r2SCAN+rVV10 gives the band of the O-H stretch of hydrogen-bonded OH bonded to Si (the higher in wavenumber of 2 such; one mode per cell) at the reacting site after the step O-Ru(EtCp)* + N2H4 → O-Ru(NHNH2)* + EtCpH (earlier: Ru(EtCp)(dmpd) binds at O-H and loses dmpd as Hdmpd; dmpd = 2,4-dimethylpentadienyl) on α-cristobalite SiO2(101) with a single-silanol density of 4.9 nm⁻² (simulation cell of 1.6 nm²) (remark: the product may have lower forms) a ⟨d⟩ of the stretching bonds of 0.977 Å, a Cartesian force constant of the bonded pair projected onto the bond axis of 43.0 eV/Å² and a dHB(H···O) of 1.99 Å.